Simulation summary

crystal & symmetry & case & functional & result & lab value \\
\hline
LiKO & I4/mmm & - & GGA-PBEsol & ρ$_{calc}$ 1.762 g/cc; average distance from each atom to its closest neighbor 2.091 angstrom; a-axis lattice constant 9.388 angstrom; c 5.307 angstrom; average of the 2 shortest interatomic distances from the Li site 1.783 angstrom & - \\
Re$_{7}$V$_{3}$ & P3m1 & - & r²SCAN & ρ$_{calc}$ 16.72 g/cc; average distance from each atom to its closest neighbor 2.674 angstrom; a-axis lattice constant 2.754 angstrom; c 22.02 angstrom; average of the 12 shortest interatomic distances from the V site 2.720 angstrom & - \\
MgGa$_{2}$O$_{4}$ (magnesium gallate) & R3m & - & GGA-PBE & ρ$_{calc}$ 5.066 g/cc; average distance from each atom to its closest neighbor 1.956 angstrom; a-axis lattice constant 5.961 angstrom; c 14.55 angstrom; minimum nearest-neighbour distance for Ga 1.911 angstrom & MgGa2O4 (inverse spinel, Fd-3m): density 5.33 g/cm³ \\
GaScN$_{2}$ & P3m1 & - & GGA-PBE & ρ$_{calc}$ 4.479 g/cc; average distance from each atom to its closest neighbor 2.007 angstrom; a-axis lattice constant 3.391 angstrom; c 5.313 angstrom; average of the 4 shortest interatomic distances from the Ga site 2.020 angstrom & - \\
CuCdO$_{2}$ & P4/mmm & - & DFT-LDA & ρ$_{calc}$ 7.902 g/cc; average distance from each atom to its closest neighbor 2.029 angstrom; a-axis lattice constant 3.791 angstrom; c 3.040 angstrom; average of the 8 shortest interatomic distances from the Cd site 2.430 angstrom & - \\
ZnSnMgO$_{3}$ & P3m1 & - & GGA-PBEsol & ρ$_{calc}$ 4.999 g/cc; average distance from each atom to its closest neighbor 2.037 angstrom; a-axis lattice constant 3.394 angstrom; average of the 4 shortest interatomic distances from the Sn site 2.426 angstrom & - \\
MgVPCl & P4/mmm & - & GGA-PBE & ρ$_{calc}$ 3.314 g/cc; average distance from each atom to its closest neighbor 2.558 angstrom; a-axis lattice constant 3.725 angstrom; c 5.115 angstrom; average of the 6 shortest interatomic distances from the Cl site 2.609 angstrom & - \\
NbTaN$_{2}$ & Amm2 & Amm2 order with 42% unlike pairs & GGA-PBEsol & ρ$_{calc}$ 11.77 g/cc; average distance from each atom to its closest neighbor 2.210 angstrom; a-axis lattice constant 5.731 angstrom; lattice constant b 2.930 angstrom; c 15.22 angstrom & - \\
Ta2NbC3 & P3 & - & GGA-PBEsol & ρ$_{calc}$ 11.38 g/cc; average distance from each atom to its closest neighbor 2.156 angstrom; a-axis lattice constant 5.252 angstrom; c 5.994 angstrom; average of the 5 shortest interatomic distances from the C site 2.178 angstrom & - \\
B$_{2}$Al$_{4}$PAs$_{5}$ & Cm & - & GGA-PBEsol & ρ$_{calc}$ 3.877 g/cc; average distance from each atom to its closest neighbor 2.224 angstrom; a-axis lattice constant 14.16 angstrom; lattice constant b 3.712 angstrom; c 9.034 angstrom; cell angle beta (conventional cell) 105.1 degrees & - \\
Fe$_{3}$PtSiS$_{2}$ & R-3m & - & GGA-PBEsol & ρ$_{calc}$ 7.951 g/cc; average distance from each atom to its closest neighbor 2.299 angstrom; a-axis lattice constant 4.853 angstrom; c 13.97 angstrom; average of the 2 shortest interatomic distances from the Fe site 2.190 angstrom & - \\
Mg2Cu3O5 & R3m & - & GGA-PBE & ρ$_{calc}$ 4.471 g/cc; average distance from each atom to its closest neighbor 1.965 angstrom; a-axis lattice constant 3.236 angstrom; c 39.23 angstrom; average of the 4 shortest interatomic distances from the Cu site 1.972 angstrom & - \\